initially clean NiAl(110) after adsorption of 17.3 Cl atoms per nm², A = 0.92 nm² per surface cell by rev-vdW-DF2//r2SCAN+rVV10 (remark: a rebuilt layer, which a real surface needn't reach; r2SCAN+rVV10 missed its lab check on level shifts) -> work function Φ 6.45 eV, work-function difference, modified minus unmodified surface 1.56 eV
zinc blende Si$_{0.5}$Ge$_{0.5}$ (F$\bar{4}$3m, cubic), $\mathrm{Pt_{Si}}$ center, alloy with ordered site occupancy, spin-only moment 1 μ_B at charge state -1, 0 μ_B at charge state -2 by r²SCAN (remark: the same atoms are lower as another defect; the spin is unsure; one charge would lose its carrier to a band) -> ΔQ (-1/-2) 2.96 amu^½ Å, largest shift in atomic position between the relaxed -1 and -2 charge states 0.14 angstrom
unsupported ($\bar{1}$11) nanosheet comprising 5 cationic layers of m-HfO$_2$ (P21/c), 6 H$_2$O adsorbed on each surface per 44 Å² cell by r2SCAN on r2SCAN+rVV10 geometries (remark: not checked against measurements; some molecules are loosely bound and turn easily; sensitive to the arrangement of H) -> abs(E$_{vac}$(top face) − E$_{vac}$(bottom face)) 0.01 eV
alpha-quartz SiO$_2$, $\mathrm{C_{O}}$–$\mathrm{Sn_{Si}}$, charge +1, spin 1/2, about C1 symmetry, nucleus: O with 2 Si at 1.62 Å, 3.04 Å from the atom with the most spin by PBEsol on HSE06 geometries (remark: this charge is never the stable one) -> isotropic ¹⁷O HFCC -11.3 MHz, electron–nuclear dipolar coupling constant T for ¹⁷O (A∥ = A$_{iso}$ + 2T) -1.18 MHz, eQV_zz/h at the ¹⁷O nucleus -5.83 MHz, atomic spin population (Voronoi partitioning) 0.008 electrons
aqueous conversion of [Zn(C2H4O7P2)(H2O)4]²⁻ (octahedral, singlet, ligand bound by 2 phosphoryl O, protonated at alcohol O) to [Zn(C2H5O7P2)(OH)(H2O)]²⁻ (tetrahedral, singlet, ligand bound by 2 phosphoryl O, protonated at alcohol O and phosphoryl O), balanced by liquid water; ligand, in any protonation state: 1-hydroxyethane-1,1-diphosphonate by ωB97M-V/SMD//B3LYP-D4 with 12 explicit outer waters and a learned potential's vibrations (remark: not checked against measurements; unsure by about 10 kJ/mol) -> change in standard Gibbs free energy at 25 °C 45.0 kJ/mol
diamond cubic Si (Fd-3m), C on Si's site next to Te on Si's site, charge +1, C3v symmetry by RPBE at r2SCAN's lattice -> C–Si separation averaged over 3 neighbours of the defect's carbon atom (64-site supercell, single-k-point sampling) 1.925 angstrom
SrTiO3 (Pm-3m), cubic perovskite structure, in shear on (110) along [1-10], other stresses relaxed by RPBE (remark: in r2SCAN the structure is unstable, or nearly so, even before it's strained) -> shear component of the Cauchy stress at an imposed shear strain of 21% 15.5 GPa, shear component of the Cauchy stress at an imposed shear strain of 24.5% 16.7 GPa, shear component of the Cauchy stress at an imposed shear strain of 28% 17.3 GPa, shear component of the Cauchy stress at an imposed shear strain of 31.5% 17.6 GPa, shear component of the Cauchy stress at an imposed shear strain of 35% 17.4 GPa, shear component of the Cauchy stress at an imposed shear strain of 38.5% 17.1 GPa
LaSi$_2$ (I4$_1$/amd, tetragonal), at stoichiometry by PBEsol + transition-state theory with r2SCAN vibrations (remark: the same calculation in r2SCAN missed its lab check on diffusion in compounds; leaves out a mechanism that could be faster; a lower path may exist) -> local Arrhenius slope −k$_B$ ∂ln D/∂(1/T) at 300 °C for net-transport, non-tracer D of La within the basal plane 3.87 eV, lg(D$_{⊥c}$/(cm²/s)) of La, net-transport non-tracer diffusivity, T = 100 °C -54.0, lg(D$_{⊥c}$/(cm²/s)) of La, net-transport non-tracer diffusivity, T = 300 °C -35.6, lg(D$_{⊥c}$/(cm²/s)) of La, net-transport non-tracer diffusivity, T = 400 °C -30.6
Ru (P63/mmc), C migration by the interstitial mechanism by PBEsol on rescaled r2SCAN geometries (remark: the same calculation in r2SCAN missed its lab check on diffusivities) -> 3D migration energy barrier E$_m$ without zero-point correction 1.70 eV, energy barrier to diffusion in 3D with zero-point vibrational energy from r2SCAN 1.68 eV
CH$_3$C(CH$_2$)NCHCNC dissociation into CH$_3$C(CH$_2$)NCHC and CN on the Ni-terminated (100) surface of δ-Ni$_2$Si (lattice axes b < a < c) by r2SCAN+rVV10//rev-vdW-DF2 (remark: the same calculation in rev-vdW-DF2 missed its lab check) -> forward activation barrier from the adsorbed reactant 0.82 eV
(323) twin in C11b-type MoSi$_2$ by r²SCAN -> minimum Mo-Mo distance 2.72 angstrom, nearest-neighbour Mo–Si spacing (minimum) 2.46 angstrom, minimum Si-Si distance 2.41 angstrom
amorphous In-Zn oxide (In:Zn = 5:1), In atom (with a share of the trapped electrons; neighbours O at 2.16, 2.18, 2.18, 2.27 and 2.30 Å; nearest metal In at 3.08 Å; 2.84 Å from the defect) at interstitial H (charge -1; as a hydroxyl; nearest metals In at 2.7 Å, In at 2.8 Å, In at 2.8 Å, In at 2.8 Å and In at 2.9 Å) by LAK on r2SCAN geometries (remark: such values missed their lab check, which had only other elements; a learned potential made the glass; metals trap two of the electrons, and in HSE06 such forms are almost never as stable as charge +1; includes a lasting rearrangement of the glass) -> ¹¹⁵In NMR quadrupolar coupling parameter C_Q 129 MHz, quadrupolar asymmetry parameter η$_Q$ 0.78
NbC (Fm$\bar{3}$m, cubic), glide on (111) with slip vector 1/6[$\bar{1}$$\bar{1}$2] by RPBE on r2SCAN geometries (remark: not checked against measurements) -> unstable stacking fault energy γ$_{usf}$ with relaxation only normal to the slip plane 1505 mJ/m², γ-surface energy at the full slip vector, atoms relaxed only perpendicular to the slip plane 708 mJ/m²
aqueous cleavage of the B-N bond of B(OH)2-NHB(NH2)2 (a cluster model of boron nitride) by F⁻, 3 added explicit waters, c(etchant) = 1 mol/L, associative path instead of the lowest path located by ωB97M-V/SMD//B3LYP-D4 (remark: this method missed its lab check) -> effective activation Gibbs energy at 25 °C (maximum rise above the lowest preceding minimum, reactants included) 82.3 kJ/mol
Mo(110) (one adatom), reaction Mo* + 5 CO(g) → Mo(CO)5(g) at the added Mo atom (originally bonded to 4 Mo), A = 1.75 nm² per surface cell by RPBE//r2SCAN+rVV10 (remark: not checked against measurements) -> net reaction energy per atom removed -3.82 eV
non-crystalline In–Ga–Zn oxide with [In]:[Ga]:[Zn] = 2:3:1, In atom (bonded to 6 O at 2.12 to 2.43 Å), quenched sample no. 1, free of defects by r2SCAN with semicore states (remark: such values missed their lab check, which had only other elements; a learned potential made the glass) -> ¹¹⁵In NMR quadrupolar coupling parameter C_Q 121 MHz